Calculated properties

compound & space group & functional & result \\
\hline
PdNa$_2$H$_3$ & #65 & r2SCANh & calculated energy band gap 2.30 eV \\
Fe$_2$Li$_5$N$_4$ & #23 & PBE & magnetization M 0.00 Bohr magnetons per atom \\
Mo$_3$ZnS$_4$ & #1 & HSE06 & calculated energy band gap 1.64 eV \\
TaI4Br & I4 & HSE06 & calculated E$_g$^dir 2.11 eV \\